Calculated properties

| crystal | symmetry | case | theory | remark | result |
|---|---|---|---|---|---|
| gaseous LaH3 | - | name: lanthanum trihydride | CCSD(T)//ωB97X-D3(BJ) | not checked against measurements | vertical IP 9.01 eV; first adiabatic ionization energy (cation relaxes to a rearranged structure) 6.52 eV; vertical electron affinity 0.76 eV; EA (adiabatic) 0.85 eV; anion VDE 0.92 eV |
| the aqueous cleavage of the Si-N bond of Si(NH2)F2-NH2 (a cluster model of silicon nitride) by HF2⁻ | - | 3 further explicit waters, etchant at 1 mol/L, associative path | PBE0-D3(BJ)/SMD//B3LYP-D4 | this method missed its lab check | Gibbs free energy of the third intermediate (adduct) relative to the separated reactants at 25 °C -45.9 kJ mol⁻¹; G_rel of the 4th TS (Si–N bond-breaking step, 25 °C, separated reactants as reference) -14.1 kJ mol⁻¹; G_rel of the product complex (25 °C, reference: infinitely separated reactants) -91.5 kJ mol⁻¹ |
| bare W(110) | - | tetrakis(dimethylamido)hafnium adsorbed on a full inhibitor layer of ethanol (bound by EtOH → C2H5O* + ½ H2; 6.7 per nm²), less one molecule per cell,, 1.48 nm² cell | transition-state theory on r2SCAN+rVV10 | not checked against measurements; the reference layer relaxed to a lower form; with estimated vibrations | log10 of the molecular desorption rate constant in s⁻¹ at 150 °C 11.9 |
| Ru(0001) with 1 ML of H in fcc hollow sites | - | reaction BuSH → SBu* + H* (by S-H scission; BuSH = butanethiol), slab cell with a surface area of 1.01 nm² | r2SCAN+rVV10 | this method missed its lab check on barriers | activation energy Ea referenced to the adsorbed state 0.96 eV; transition-state level, with the zero of energy at the separated reactants 0.31 eV |
| WC | P-6m2, hexagonal | WC structure, under uniaxial tensile stress along [10-10] | RPBE | not checked against measurements | ε_eng at peak tensile stress 22.5 % |
| Cl interstitial in 1:3:2 (In:Ga:Zn) amorphous In-Ga-Zn oxide | - | charge -1, as a chloride ion, with Cl bonded to Zn at 2.35 Å, In at 2.54 Å, In at 2.67 Å | r2SCAN | a learned potential made the glass | highest local vibrational mode frequency of the defect (harmonic, frozen host) 293 cm-1; net atomic charge of that Cl from Bader analysis -0.66 e |
| gas-phase dissociative ionization e⁻ + SbHMe2 → SbMe2 + H⁺ + 2 e⁻ | - | - | B2GP-PLYP-D3(BJ)//ωB97X-D3(BJ) | not checked against measurements | minimum energy thermochemically required for the reaction at 0 K 16.30 eV |
| amorphous SiO2 with 4.1 OH per nm² | - | reaction O-[C2H6ClSi]* + Hf(NMe2)4 → O-Hf(NMe2)3* + [C2H6ClSi]NMe2 (Hf(NMe2)4 = tetrakis(dimethylamido)hafnium) at a full inhibitor layer of dichlorodimethylsilane (bound by SiMe2Cl2 + H* → SiC2H6Cl* + HCl; 2.8 per nm²), less one molecule per cell,, 1.45 nm² cell | ωB97M-V//r2SCAN+rVV10 | not checked against measurements; one patch of a glass that a learned potential made; the slab has a lower form | final-state energy with products adsorbed, relative to reactants at infinite separation -0.91 eV; net reaction energy with reactants and products at infinite separation -0.80 eV |
| bixbyite In2O3 | - | Al interstitial, q = +3, n_def = 1 × 10²⁰ cm⁻³, no scattering by free carriers | PBEsol (partly with r2SCAN force constants) + T-matrix and Boltzmann transport | the same calculation in r2SCAN missed its lab check on dopants that give free carriers; the defect's scattering is probably a little low | lattice contribution to thermal conductivity at room temperature including boundary scattering with Lb = 20 nm 2.80 W/mK; lattice contribution to thermal conductivity at room temperature including boundary scattering with Lb = 100 nm 4.02 W/mK; lattice contribution to thermal conductivity at room temperature including boundary scattering with Lb = 1000 nm 6.28 W/mK |
| oxygen vacancy (V_O) in amorphous gallium zinc oxide with Ga:Zn = 5:1 | - | number of atoms: 174, sample index: 7 | HSE06 | a learned potential made the glass; not checked against measurements; the RPA puts such levels lower in energy | +2/0 transition level depth below the conduction band edge, from the global-minimum site of each charge state 0.37 eV |
| C vacancy near the interface of SiO2 on 4H-SiC(11-20) | - | 0.8 Å into the 4H-SiC from interface 2, at a site bonded to 1 O + 3 Si, Fermi level at the VBM of 4H-SiC, against graphite | HISS | one site in one model; the defect moves or rebonds away from this site; not checked against measurements | ΔHf (q = +2) -4.94 eV; ΔHf (q = +1) -2.29 eV |
| 4H-SiC | P63mc | Hg on Si's site, on the hexagonal site of Si, net spin 1 μB at charge -1 and 0 μB at charge -2 | DD-r2SCAN | such values missed their lab check | PL band width W(0 K) for electron capture by the -1 state 0.34 eV; emission FWHM at 0 K for hole capture in charge state -2 0.32 eV |
| Si2N2O | Cmc21 | N on O's site, charge +1, spin 1, about Cs symmetry | PBEsol on HSE06 geometries | such values missed their lab check; HSE06, which gave the structure, may spread the hole too far; not corrected for spin contamination | ZFS parameter D (spin-spin only) 23664 MHz; magnitude of the zero-field splitting parameter E (spin-spin contribution only) 214 MHz |
| gas-phase dissociation Si(NMe2)(OMe)3⁺ → Si(NMe2)(OMe)2 + OCH3⁺ (rearranged) | - | - | ωB97M-V//ωB97X-D3(BJ) | not checked against measurements | ΔE of dissociation at 0 K 4.77 eV |
| surface step cyclo[CH(SiH2)CHCHCHCH]* → cyclo[CH(SiH)CHCHCHCH]* + H* on the Si-terminated C54-TiSi2(111) surface | - | - | optB88-vdW//rev-vdW-DF2 | the same calculation in rev-vdW-DF2 missed its lab check | forward barrier Ea,fwd, referenced to the adsorbed reactant 0.29 eV |
| Sigma-3 (33-1)/(1 1 13)[1-10] asymmetric tilt grain boundary in face-centered cubic Rh | - | - | r2SCAN | not checked against measurements; the cut leaves faces that lie above the crystal's plain ones | W_sep 4.47 J/m^2 |
| adsorbed CH3CH(CH3)NCH2 on Al/Ni-terminated NiAl(110) | - | - | RPBE//rev-vdW-DF2 | the same calculation in rev-vdW-DF2 missed its lab check | adsorption energy ΔE_ads (exothermic negative) 0.00 eV; ΔE_form with CH4, NH3 and H2 gases as the energy reference 4.74 eV |
| gaseous Ru(OMe) | - | name: methoxoruthenium | ωB97X-D3(BJ) | - | ZPE 1.103 eV; smallest harmonic wavenumber 28 cm-1; highest harmonic frequency ω_max 3070 cm-1 |
| diamond-cubic Ge | Fd-3m | Gd on Ge's site | DD-RSH-CAM | a charge may not be stable; this method missed its lab check | most positive stable charge 1 e |
| OSiO(a) → SiO(a) + O(a) on the Al-terminated (001) face of θ-CuAl2 | - | - | RPBE//rev-vdW-DF2 | not checked against measurements; the surface itself rearranges | ΔEr (each adsorbed species calculated separately) -0.25 eV |
| prereaction complex for the ligand exchange Ga(C2H5)3(g) + AlCl3(g) → Ga(C2H5)2Cl(g) + Al(C2H5)Cl2(g) | - | spin-zero state | r2SCAN-D4//ωB97X-D3(BJ) | not checked against measurements | ΔH(298 K) relative to separated reactants -44.4 kJ mol⁻¹ |
| gaseous ZnCl(Me-amd)⁻ | - | doublet, anion of: chloro(N,N'-dimethylacetamidinato)zinc | ωB97X-D3(BJ) | - | ZPE 3.562 eV |
| reaction SiICH2CHCH2* → CH2CHCH2* + SiI* on Ni-terminated δ-Ni2Si(100) (axes b < a < c) | - | - | optB88-vdW//rev-vdW-DF2 | the same calculation in rev-vdW-DF2 missed its lab check; the saddle has no imaginary mode on a rigid slab; an earlier saddle may be higher | forward barrier Ea,fwd, referenced to the adsorbed reactant 0.69 eV |
| (0001) surface of β-Si3N4 bearing 6.0 NH2 and 6.0 NH per square nanometer | - | band of the twist of NH2 bonded to Hf and Si (one mode per cell) at the reacting site after the step N-H* + Hf(NEtMe)4 → N-Hf(NEtMe)3* + HNEtMe, A_cell = 1.5 nm² | rev-vdW-DF2 | such values missed their lab check in r2SCAN+rVV10; the product may have lower forms | harmonic vibrational frequency 924 cm-1 |
| diamond cubic Si | Fd-3m, cubic | Cu interstitial, μ_tot(q = +1) = 0 μB, μ_tot(q = 0) = 1 μB | DD-r2SCAN | such values missed their lab check | vertical emission energy for radiative electron capture at charge state +1 0.18 eV; vertical photoionisation energy for electron release from charge state 0 0.20 eV; vertical PL energy, valence band hole captured by the defect at q = 0 0.95 eV; Franck-Condon photoionization energy for hole release from charge +1 0.97 eV |
| amorphous 2:2:1 indium-gallium-zinc oxide | - | O atom (bonded to 2 In and 2 Ga at 1.82 to 2.26 Å), defect-free, melt-quenched sample 5 | r2SCAN | such values missed their lab check; a learned potential made the glass | nuclear quadrupole coupling constant C_Q of ¹⁷O -2.93 MHz; quadrupolar asymmetry 0.16 |
| cadmium-doped zinc blende ZnO, 25 at.% on the cation sublattice | - | stress-free, Zn36Cd12O48 SQS supercell, one configuration | r2SCAN+rVV10 | - | crystal volume per cation-sublattice site 25.28 Å³ |
| amorphous InGaZnO4 (cooled at 270 K/ps) | - | O atom (bonded to 1 In, 1 Ga and 1 Zn; 3.41 Å from the defect) at an O vacancy (charge 0; the missing O was bonded to 1 In, 1 Ga and 1 Zn; nearest metals Ga at 1.6 Å, In at 2.4 Å, Zn at 2.5 Å, Zn at 2.8 Å and In at 3.0 Å) | HSE06 on r2SCAN geometries | such values missed their lab check; a learned potential made the glass; it may ionize in a larger cell | nuclear quadrupole coupling constant C_Q of ¹⁷O 5.23 MHz |
| step [BF2(OH)2]⁻ + HF → [BF3(OH)]⁻ + H2O in aqueous medium | - | in pure water, 1 M undissociated molecules, continuum solvation only | ωB97M-V/SMD//B3LYP-D4 | ωB97M-V favors borates' fluorination far too much, to judge by measurements; the continuum hydrates HF too weakly | ΔG_rxn at 25 °C -51.0 kJ mol⁻¹; Eel(products) − Eel(reactants) -58.6 kJ mol⁻¹ |
| wurtzite GaN with Gd on 8.33% of the cation sites | - | stress-free, one quasi-random Ga44Gd4N48 cell, single domain | LDA | the same calculation in r2SCAN+rVV10 missed its lab check | piezoelectric strain constant d33 4.8 pm/V; piezoelectric strain constant d31 -2.3 pm/V; piezoelectric strain constant d15 -3.9 pm/V; d33,f piezo coefficient of a clamped thin film (c-axis direction) 3.24 pm/V |
| bare tetragonal W2N(001), of the β-Mo2N type | - | MoO2Cl2 adsorbed, 1.46 nm² cell | r2SCAN+rVV10 | the slab has a lower form | shortest adsorbate–surface O–W distance (O of the adsorbate, W of the surface) 1.94 Å; shortest adsorbate–surface Cl–W distance (Cl of the adsorbate, W of the surface) 2.45 Å; maximum Mo-Cl bond strain in the molecule on adsorption 12 %; net Bader charge on the adsorbed molecule -1.81 e |
| free-standing (110) slab of polar orthorhombic (Pca21) Hf0.5Zr0.5O2 with 8 cation layers | - | polarization along the c axis, alternating Hf/Zr layers, coverage of 5 H2O per 37 Å² on each surface | r2SCAN+rVV10 | not checked against measurements | average bond length of 3-fold coordinated surface O 2.09 Å; average Bader charge of 3-fold coordinated surface O -1.31 e; mean metal–ligand bond length of surface OH species attached to 1 metal centre 2.12 Å; mean Bader charge qB of surface OH ligands bound to 1 metal centre -0.69 e; avg. M–OH bond length (surface OH, bound to 2 cations) 2.19 Å; average net charge from Bader analysis of surface OH attached to 2 metal centers -0.70 e |